First-principles data

When Mg$_{16}$TiGe$_7$Si$_8$N$_{32}$ (space group Cm) is calculated with r2SCANh, the formation energy is -1.06 eV atom⁻¹.
We ran r²SCAN on LaYBi (space group P4/nmm) and found that its formation energy is -0.85 eV atom⁻¹.
When KZrS$_2$ (space group R$\bar{3}$m) is calculated with r²SCAN, the formation energy is -1.76 eV atom⁻¹.
We ran r2SCAN+rVV10 on KAsSe2 (space group Cc) and found that its formation energy is -0.71 eV atom⁻¹.